First-principles data

Calculations on a (110) film of MnNi3Ga (about 8 Å thick (on the ordered crystal's own axes), with Pt for the outermost Ni) with r2SCAN (remark: doubtful: the cells may differ in a second way, such as a distortion that only some of them made, so their differences needn't come from the stated change) yield an electron work function of 4.57 eV. Calculations on a neutral sulfur antisite on the palladium site in hexagonal VPdS2 [P-6m2] (36-atom cell) with r2SCAN+rVV10 yield a density of electronic states g(E) within roughly 0.4 eV on either side of the Fermi level of 0.554 states/eV per atom. Calculations on rhombohedral cesium tribromide [R-3m] with AM05 yield a computed largest spacing between adjacent energy levels near the Fermi level of 2.011 eV and a computed energy of the lowest unoccupied state relative to the highest occupied state of 2.011 eV. With r2SCAN+rVV10, we obtain for a neutral bismuth vacancy defect in tetragonal YCu2Bi2Te2O4 [I4/mmm] (33-atom cell, from the pure elements) (remark: doubtful: it includes the strain energy of another functional's geometry) an E_f of 5.07 eV. Calculations on silver-site titanium in L12 Pt3Ag (1 in 8) with r2SCAN yield an a-axis length of 3.962 Å, an average bond length at the dopant site (12 nearest neighbors) of 2.756 Å and a relative variation of the volume per atom of -0.418 %. Calculations on orthorhombic ordered Mg2Zn0.5Cd0.5Zr2 [Cmmm] with r2SCAN yield a density of electronic states g(E) within roughly 0.4 eV on either side of the Fermi level of 0.772 states/eV per atom and an alloy formation enthalpy from the I4/mmm parent compounds Mg2Zr2Zn and Mg2Zr2Cd of 14.95 meV atom⁻¹. With HISS, we obtain for a neutral interstitial hydrogen atom in cubic NiSn2 [Fm-3m] (24-atom cell) a density of electronic states g(E) within roughly 0.4 eV on either side of the Fermi level of 0.264 states/eV per atom. With mBEEF, we obtain for gold-site silver (next to 2 Au, 2 In and 6 Ni) in monoclinic Ni2Au2In [C2/c] (1 in 12) a density of electronic states g(E) within roughly 0.4 eV on either side of the Fermi level of 0.638 states/eV per atom. Calculations on tetragonal ScZrTe [P4/nmm] with HSE06 (remark: doubtful: it includes the strain energy of another functional's geometry) yield a formation energy per atom of -0.84 eV/atom. With HSE06, we obtain for the (10-10) surface of Ca2Pd4InSn [P-3m1] (11.8 Å film) an electron work function of 3.34 eV. With r2SCAN, we obtain for a neutral selenium vacancy defect in orthorhombic Rb2CoSe2 [Ibam] (30-atom cell, from the pure elements) (remark: not the ground state) an E_f of 3.08 eV. With AM05, we obtain for La3Pt2In3 [P-62m] a computed band-gap energy of 0.00 eV.